Simulation summary

With PBEsol on r²SCAN geometries, we obtain for cobalt diffusion via vacancies in Al3Sc (No. 221) (Al-site substitutional–vacancy pair, vacancy also on the Al site) a Co magnetic moment at the saddle point of 0.11 μ_B.

Calculations on Co migration by the vacancy mechanism in Ru (P63/mmc) (on Ru's site, paired with a vacancy of Ru) with PBEsol on r²SCAN geometries yield a Co magnetic moment at the saddle point of 0.0 μ_B.